{"formula": "V3WSi2C2", "sg": "P3m1", "case": "keeping the V3WAl2C2 lattice", "xc": "AM05+SOC", "calculated band gap [eV]": 0.0}
{"formula": "Sn8CSi", "sg": "I-4", "xc": "PET-OMAD-S (machine-learned potential)", "bulk modulus [GPa]": 53}
{"formula": "Cs2Na3LiAsP", "sg": "Pm", "xc": "DFT (PBEsol)", "mean electron effective mass [m_e]": 0.12}
{"formula": "Mg2GeSe4", "sg": "Fd-3m", "case": "at 3 GPa", "xc": "PBE0", "volume [Å³/atom]": 22}
{"formula": "YTiNi4Ga2", "sg": "P-6m2", "xc": "DFT (PBEsol)", "volume [Å³/atom]": 14}
{"formula": "CsAgPo", "sg": "P4/nmm", "case": "ε_biax = +1% in the (001) plane", "xc": "PET-MAD-S 1.6 (machine-learned potential)", "lowest optical phonon at the zone centre (negative if imaginary) [cm⁻¹]": 17.41}
{"formula": "NaGeCl3", "sg": "R3c", "xc": "DD-r2SCANH", "calculated band gap [eV]": 6.4}
{"formula": "intermetallic Nb2Mn", "sg": "I4/mmm", "xc": "PET-OMat-S (machine-learned potential)", "formation energy [eV/atom]": -0.1}
{"formula": "Hg2Mg3S2Te3", "sg": "Imm2", "xc": "PET-MAD-S 1.6 (machine-learned potential)", "bulk modulus [GPa]": 44}
{"formula": "silver lead tin chloride (Ag2PbSnCl6)", "sg": "R3", "xc": "DFT-LDA", "volume [Å³/atom]": 25}
{"formula": "wurtzite CdS", "sg": "P63mc", "xc": "HSE06 hybrid DFT", "calculated band gap [eV]": 2.2, "lab value": "band gap = 2.4 eV (greenockite)"}
{"formula": "intermetallic TiOs2Sn", "sg": "Fm-3m", "xc": "SevenNet-l3i5 (machine-learned potential)", "lowest optical phonon at the zone centre (negative if imaginary) [cm⁻¹]": 88.15}